First-principles data

| formula | symmetry | functional | result |
|---|---|---|---|
| orthorhombic NaCN$_{2}$H | Pbcm, no. 57 | r2SCAN | mean Bader basin volume (Na) 8.7 Å³; mean Bader basin volume (C) 7.0 Å³; mean Bader basin volume (N) 19.3 Å³; mean Bader basin volume (H) 3.6 Å³ |
| monoclinic LiVMoO$_{6}$ | Cm, no. 8 | r2SCAN shifted to the HSE06 gap | refractive index at long wavelengths 2.18; electronic permittivity 4.76; refractive index at 589 nm 2.26; birefringence at long wavelengths 0.244; birefringence at 589 nm 0.266; Abbe number 21 |